hybrid DFT (HSE06) predicts that Rb5ClF4 (C2/m) has a calculated least direct gap of 6.54 eV and a calculated band gap with spin-orbit coupling of 6.54 eV.
hybrid DFT (HSE06) gives PtO2(O2) (C2/m) a calculated least direct gap of 3.46 eV and a calculated band gap with spin-orbit coupling of 3.43 eV.
hybrid DFT (HSE06) gives manganese titanium tin oxide (MnTiSnO6) (P42nm) a calculated least direct gap of 2.52 eV and a calculated band gap with spin-orbit coupling of 2.52 eV.
DFT (r2SCAN) predicts that rubidium lithium lead oxide (Rb2Li2PbO4) (C2/m) has a calculated least direct gap of 2.26 eV and a calculated band gap with spin-orbit coupling of 2.10 eV.
GW (G0W0 from r2SCAN) predicts that Hf2TiO6 (P42/mnm) has a calculated least direct gap of 4.65 eV, a quasiparticle weight at valence top of 0.75, a quasiparticle weight at conduction bottom of 0.74, a calculated band gap with spin-orbit coupling of 4.63 eV and a calculated least direct gap with spin-orbit coupling of 4.65 eV.
hybrid DFT (HSE06) predicts that barium yttrium tungsten oxide (Ba2YWO6) (R-3m) has a calculated least direct gap of 1.28 eV.
hybrid DFT (HSE06) gives barium gold arsenide (Ba8AuAs5) (I-4) a calculated least direct gap of 1.46 eV, a calculated band gap with spin-orbit coupling of 1.15 eV and a calculated least direct gap with spin-orbit coupling of 1.27 eV.
hybrid DFT (HSE06) gives Li2MnRhO6 (C2) a calculated least direct gap of 1.59 eV.